Σ25 [001](710) symmetrical tilt grain boundary in face-centered cubic rhodium | DFT-r2SCAN | r_max of interstitial sites (site centre to nearest nucleus) 2.33 Å